First-principles data

Q: What does DFT-r2SCAN give for CaPt2GaSn intermetallic (P4/nmm, No. 129)?
A: The reflectance at 450 nm is 47 %, the reflectance at 550 nm is 60 %, the reflectance at 633 nm is 69 % and the reflectance at 650 nm is 71 %.

Q: What does DFT-r2SCAN give for Ag2Au9In intermetallic (P4/mmm, No. 123)?
A: The reflectance at 450 nm is 49 %, the reflectance at 550 nm is 64 %, the reflectance at 633 nm is 88 % and the reflectance at 650 nm is 89 %.

Task: estimate the DFT-r2SCAN result for BiAlSbO6 (P-31c, No. 163).
Answer: reflectance at 450 nm 22 %, reflectance at 550 nm 19 %, reflectance at 633 nm 12 % and reflectance at 650 nm 12 %

Q: What does DFT-r2SCAN give for Y2ZrIr3 intermetallic (P-3m1, No. 164)?
A: The reflectance at 450 nm is 37 %, the reflectance at 550 nm is 43 %, the reflectance at 633 nm is 53 % and the reflectance at 650 nm is 55 %.

Task: estimate the DFT-r2SCAN result for the zirconium palladium germanide ZrPd3Ge2 (Pmc21, No. 26).
Answer: reflectance at 450 nm 48 %, reflectance at 550 nm 47 %, reflectance at 633 nm 47 % and reflectance at 650 nm 48 %

Task: estimate the DFT-r2SCAN result for PdAg6Au5 intermetallic (C2/m, No. 12).
Answer: reflectance at 450 nm 50 %, reflectance at 550 nm 65 %, reflectance at 633 nm 74 % and reflectance at 650 nm 76 %

Q: What does DFT-r2SCAN give for Zn4Ga3 intermetallic (Immm, No. 71)?
A: The reflectance at 450 nm is 88 %, the reflectance at 550 nm is 87 %, the reflectance at 633 nm is 86 % and the reflectance at 650 nm is 86 %.

Q: What does DFT-r2SCAN give for the lanthanum gold carbide La3AuC (P21/m, No. 11)?
A: The reflectance at 450 nm is 44 %, the reflectance at 550 nm is 49 %, the reflectance at 633 nm is 46 % and the reflectance at 650 nm is 46 %.